compound & space group & theory & remark & alloy formation enthalpy from the Amm2 parent compounds Bi4Se3O4 and As4Se3O4 [meV atom⁻¹] \\
\hline
Bi3AsSe3O4 & Amm2, No. 38 & r2SCAN+rVV10 & doubtful: it includes the strain energy of another functional's geometry & -17.94 \\